First-principles data

Formula  Case  Method  Remark  W 4f7/2 XPS peak position on a Fermi-referenced binding-energy scale calibrated with one measured line [eV]  XPS chemical shift of W 4f7/2 from the substrate component [eV]
clean W(110) surface  surface W atom (bonded to 10 W, and to 3 C of the adsorbate; 0.1 Å above the adsorbate-free surface's top heavy atom) beside intact adsorbed aniline, θ = 0.88 nm⁻²  RPBE ΔSCF on r2SCAN+rVV10 geometries  its lab check passed, but had no case like this  31.21  -0.18